First-principles data

TASK on r²SCAN geometries run on ZnO (P63mc) with Ti on 2.08% of the Zn sites (8.8×10²⁰ cm⁻³), periodic array of neutral dopants, at the undoped r2SCAN lattice, no spin-orbit coupling (remark: the same calculation in HSE06 missed its lab check; the Fermi level is uncertain) finished: Fermi level position above the VBM = 3.396 eV, absorption-edge blueshift = 1.513 eV
ωB97M-V//ωB97X-D3(BJ) run on Cl-loss channel forming HfF2Cl⁻ in DEA to gaseous HfF2Cl2 (remark: not checked against measurements) finished: thermochemical threshold at 0 K = 4.00 eV
scalar-relativistic r²SCAN run on isolated Cu⁰–Cd⁰ atom pair, most stable electronic state found finished: gap from the lowest to the next electron configuration found with the atoms 1 Å apart = 0.50 eV, gap from the lowest to the next electron configuration found with the atoms 1.1 Å apart = 0.31 eV, gap from the lowest to the next electron configuration found with the atoms 1.2 Å apart = 0.16 eV, gap from the lowest to the next electron configuration found with the atoms 1.3 Å apart = 0.32 eV, gap from the lowest to the next electron configuration found with the atoms 1.4 Å apart = 0.65 eV, gap from the lowest to the next electron configuration found with the atoms 1.5 Å apart = 0.92 eV
rev-vdW-DF2 run on adsorbed BH2OC(CF3)(CHC(CF3)(O)) on Cu(111) (remark: some starts fell apart, so it may be short-lived) finished: shortest interfacial B–Cu bond, adsorbate B to surface Cu = 2.17 Å, shortest interfacial H–Cu bond, adsorbate H to surface Cu = 1.74 Å, shortest interfacial C–Cu bond, adsorbate C to surface Cu = 2.07 Å, shortest interfacial O–Cu bond, adsorbate O to surface Cu = 2.00 Å, r_max(B–H), adsorbate-internal bonds = 1.26 Å, boron–oxygen bond length in the adsorbate = 1.40 Å
ωB97M-V/SMD//B3LYP-D4 run on aqueous-phase H2F3⁻ attack cleaving the B–O linkage of a B(OH)2-OSi(OH)3 cluster representing borosilicate glass, 3 extra explicit H2O, [etchant] = 1 M, associative pathway (remark: this method missed its lab check) finished: activation free energy at 25 °C (largest rise from the reactants or any earlier minimum) = 34.8 kJ mol⁻¹, log₁₀(k_TST/s⁻¹) per bond (25 °C, [etchant] = 1 M) = 6.7, log10 of the bimolecular Eyring rate constant per bond (L mol⁻¹ s⁻¹, 25 °C, dilute limit) = 6.7
r2SCAN run on alpha-Al2O3 (R-3c), interstitial O next to interstitial O, charge 0 (remark: such values missed their lab check, which had only other elements) finished: ΔEB(Al 2p) relative to the perfect crystal (initial state, mean of 2 atoms 1.8 Å from the defect centre) = -0.42 eV, ΔEB(Al 2p) relative to the perfect crystal (initial state, mean of 2 atoms 2.5 Å from the defect centre) = -0.23 eV, ΔEB(Al 2p) relative to the perfect crystal (initial state, mean of 2 atoms 3.2 Å from the defect centre) = -0.24 eV
r²SCAN-D4//ωB97X-D3(BJ) run on gas-phase dissociation Et2S → CH3CH2S + C2H5, parent molecule: diethyl sulfide (remark: not checked against measurements) finished: BDE at 0 K = 2.77 eV
r2SCAN run on amorphous InGaZnO4 (cooled at 3 K/ps), O atom (bonded to 2 Ga and 1 Zn; 3.29 Å from the defect) at interstitial H (charge -1; as a hydroxyl; nearest metals Ga at 2.4 Å, Ga at 2.5 Å, Zn at 2.5 Å, Ga at 2.8 Å and In at 2.8 Å) (remark: not checked against measurements; a learned potential made the glass; the structure isn't a minimum in HSE06; metals trap two of the electrons, and in HSE06 such forms are almost never as stable as charge +1; includes a lasting rearrangement of the glass; without the cell's charged background, about 0.2 eV higher per unit of positive charge; with the core hole its sign may differ) finished: O 1s binding energy shift without final-state effects, relative to the O average in the defect-free film = -0.40 eV, initial-state chemical shift of the O 1s XPS binding energy from the same atom's defect-free value = -0.26 eV
PBEsol + transition-state theory with r²SCAN vibrations run on trigonal Pd2Al3 (P-3m1), Pd vacancy defect (remark: the same calculation in r2SCAN missed its lab check on diffusion in compounds) finished: log10 of the defect diffusivity in the basal plane in cm²/s at 300 °C = -19.3
HSE06 run on orthorhombic TaRhP (Pnma), structure optimized with r2SCAN, axes chosen so that c > a > b finished: average Fermi velocity = 4.00 ×10⁵ m/s
rev-vdW-DF2 run on the reaction Ta(CH3)3Cl2* + Si* → Ta(CH3)3Cl* + SiCl* on Si-terminated TaSi2(10-12) (remark: this method puts whole depositions too far uphill) finished: surface reaction energy ΔE, each adsorbate in its own cell = -0.03 eV
RPBE//r²SCAN+rVV10 run on amorphous Si3N4 with 4.3 NH2 and 4.3 NH per nm², reaction N-H* + Hf(NMe2)4 → N-Hf(NMe2)3* + HNMe2 (first ligand exchange), 1.16 nm² surface cell (remark: not checked against measurements; its edge-sharing tetrahedra may be unusually reactive; one patch of a glass that a learned potential made) finished: ΔE_rxn from the separated reactants to the separated products = 0.30 eV, product-complex energy relative to the separated reactants (products adsorbed, not yet desorbed) = 1.03 eV, desorption energy of the gas-phase product = -0.72 eV
harmonic transition-state theory on rev-vdW-DF2 run on HCl* → Cl* + H* on C-precovered Mo(110) (5.3 C/nm²), surface cell area 1.12 nm² (remark: this method missed its lab check on clean surfaces' barriers; the layer has a lower arrangement that the search missed; any barrier to entering the layer is left out; the saddle is mainly another motion than the bond's breaking) finished: log10 of the probability of reaction per impinging gas molecule at 300 °C, provided the layer does not block it = 0.0
transition-state theory on rev-vdW-DF2//r²SCAN+rVV10 run on clean Ru(0001), reaction [C4H9S]* + HfCl4 → Cl* + [C4H9S]HfCl3 at a full inhibitor layer of butanethiol (bound by BuSH → C4H9S* + ½ H2; 5.7 per nm²), less one molecule per cell,, 1.57 nm² supercell, gas pressure 10 Pa (remark: not checked against measurements; from a constrained structure, not a true saddle; the separated products may be too high; the top may be a constrained point on the way into the layer; with estimated vibrations) finished: log₁₀ of the net reaction rate per surface site (s⁻¹) at 150 °C, side reactions ignored = -13.0, log₁₀ of the net reaction rate per surface site (s⁻¹) at 250 °C, side reactions ignored = -10.4, log₁₀ of the net reaction rate per surface site (s⁻¹) at 350 °C, side reactions ignored = -8.7
ωB97M-V//ωB97X-D3(BJ) run on gas-phase dissociation HfCl3(acac)⁺ → HfCl3 + acac⁺ (rearranged), acac: acetylacetonato (remark: not checked against measurements) finished: dissociation energy D_0 = 4.69 eV
B2GP-PLYP-D3(BJ)//ωB97X-D3(BJ) run on gaseous V(OMe)2⁻, triplet, anion of: dimethoxovanadium (remark: spin-contaminated) finished: electronic energy difference E(quintet) − E(triplet) = 0.38 eV